crystal & space group & system & method & emission width at 300 K (hole capture at charge -2) [eV] \\
\hline
orthorhombic hafnium trisulfide & Cmcm, no. 63 & V_S, 8g (0.2, 0.91, 0.25) & r2SCAN+rVV10 with HSE06 band edges & 0.40 \\